Calculated properties

When Ca15CdIn31AlO64 in R3m is calculated with hybrid DFT (HSE06), the theoretical band gap is 3.31 eV. We ran DD-RSH-CAM with spin-orbit coupling on γ-Ge3N4 in Fd-3m and found that its theoretical band gap is 3.78 eV.